Calculated properties

Q: What does r2SCAN+rVV10 give for Mn3Pb (space group Pm-3m) (remark: not the ground state)?
A: The ΔH<sub>f</sub> is 0.19 eV atom⁻¹.

Task: estimate the TM result for Ca2LaBiO6 (space group R-3).
Answer: ΔH<sub>f</sub> -2.48 eV atom⁻¹

Q: What does SevenNet-0 (machine-learned potential) give for V<sub>2</sub>CuSi<sub>2</sub> (space group P4/mbm, #127)?
A: The ΔH<sub>f</sub> is -0.36 eV atom⁻¹.

Q: What does DFT-HSE06 give for Mg2Sc6N (space group Fm-3m)?
A: The ΔH<sub>f</sub> is -0.48 eV atom⁻¹.